Computed values

Ra2CrPaO6 (Fm-3m) by r2SCAN+U => main component Vzz of the EFG tensor at Ra 0.008 ×10²¹ V/m², asymmetry parameter η of the Ra EFG tensor 0.00, main component Vzz of the EFG tensor at Cr 0.00 ×10²¹ V/m², main component Vzz of the EFG tensor at O 2.70 ×10²¹ V/m², asymmetry parameter η of the O EFG tensor 0.01, O NQCC (absolute value) 1.67 MHz